Calculated properties

r2SCAN-D4//ωB97X-D3(BJ) predicts that gaseous InH2(NHMe) (name: dihydrido(methylamido)indium) (remark: not checked against measurements) has a vertical IP of 8.25 eV, an adiabatic IE of 7.67 eV, an adiabatic electron affinity (EA_a) of 0.47 eV and a vertical detachment energy of the anion of 1.10 eV.
CCSD(T)//ωB97X-D3(BJ) gives gaseous As(NMe2) (name: (dimethylamido)arsenic) (remark: not checked against measurements; a ground state's spin is unsure; spin-contaminated) a vertical IP of 6.99 eV.
CCSD(T)//ωB97X-D3(BJ) predicts that gaseous SiEtCl3 (name: trichloro(ethyl)silane) (remark: not checked against measurements) has a vertical IP of 11.27 eV, an adiabatic IE of 10.24 eV and a vertical detachment energy of the anion of 2.44 eV.
B2GP-PLYP-D3(BJ)//ωB97X-D3(BJ) predicts that gaseous BiF5 (name: bismuth pentafluoride) (remark: not checked against measurements) has a vertical IP of 15.13 eV, an adiabatic IE of 13.55 eV, a VEA of 3.62 eV, an adiabatic electron affinity (EA_a) of 4.60 eV and a vertical detachment energy of the anion of 5.23 eV.
CCSD(T)//ωB97X-D3(BJ) predicts that gaseous CuH2 (name: copper dihydride) (remark: not checked against measurements) has a vertical IP of 9.54 eV, an ionization energy (adiabatic, cation rearranged) of 6.52 eV, a VEA of 1.78 eV, an adiabatic electron affinity (EA_a) of 2.59 eV and a vertical detachment energy of the anion of 2.87 eV.
r2SCAN-D4//ωB97X-D3(BJ) gives gaseous SiCpCl (name: chloro(cyclopentadienyl)silicon) (remark: not checked against measurements) a vertical IP of 8.70 eV, an adiabatic IE of 7.85 eV, an AEA with rearrangement upon electron attachment of 0.66 eV and a VDE (rearranged anion) of 1.43 eV.
r2SCAN-D4//ωB97X-D3(BJ) predicts that gaseous SbOBr (name: bromooxoantimony) (remark: not checked against measurements) has a vertical IP of 9.95 eV, an adiabatic IE of 9.68 eV, a VEA of 1.77 eV, an adiabatic electron affinity (EA_a) of 2.05 eV and a vertical detachment energy of the anion of 2.12 eV.
CCSD(T)//ωB97X-D3(BJ) gives gaseous SiH2(OiPr) (name: dihydrido(isopropoxo)silicon) (remark: not checked against measurements) a vertical IP of 7.80 eV, an adiabatic IE of 6.77 eV, a VEA of 0.56 eV, an adiabatic electron affinity (EA_a) of 1.32 eV and a vertical detachment energy of the anion of 2.02 eV.
PBE0-D3(BJ)//ωB97X-D3(BJ) gives gaseous Zn(OSiMe3) (name: (trimethylsiloxo)zinc) (remark: not checked against measurements) a vertical IP of 8.47 eV, an ionization energy (adiabatic, cation rearranged) of 6.09 eV, a VEA of 1.59 eV, an adiabatic electron affinity (EA_a) of 1.86 eV and a vertical detachment energy of the anion of 2.24 eV.
PBE0-D3(BJ)//ωB97X-D3(BJ) predicts that gaseous VOCl2 (name: dichlorooxovanadium) (remark: not checked against measurements) has a vertical IP of 10.30 eV, an adiabatic IE of 9.94 eV, a VEA of 2.54 eV, an adiabatic electron affinity (EA_a) of 2.87 eV and a vertical detachment energy of the anion of 3.25 eV.
PBE0-D3(BJ)//ωB97X-D3(BJ) predicts that gaseous Ag(OH) (name: hydroxosilver) (remark: not checked against measurements) has a vertical IP of 9.07 eV, an adiabatic IE of 8.85 eV, a VEA of 1.07 eV, an adiabatic electron affinity (EA_a) of 1.15 eV and a vertical detachment energy of the anion of 1.22 eV.
PBE0-D3(BJ)//ωB97X-D3(BJ) predicts that gaseous Cu(NH2)2 (name: diamidocopper) (remark: not checked against measurements; the double hybrid and the other functionals disagree) has a vertical IP of 8.08 eV, a VEA of 1.13 eV, an adiabatic electron affinity (EA_a) of 1.47 eV and a vertical detachment energy of the anion of 2.28 eV.